Calculated properties

crystal & system & functional & remark & ¹⁷O NMR quadrupolar coupling parameter C_Q [MHz] \\
\hline
amorphous InGaZnO$_{4}$ with a low mass density of 5.53 g cm⁻³ & O atom (bonded to 2 In and 1 Zn; to 3 In and 1 Zn without the defect; 2.68 Å from the defect) at an O vacancy (charge 0; the missing O was bonded to 4 In; nearest metals In at 2.0 Å, In at 2.1 Å, In at 2.5 Å, In at 2.5 Å and Ga at 3.5 Å) & HSE06 on r2SCAN geometries & such values missed their lab check; a learned potential made the glass & 4.80 \\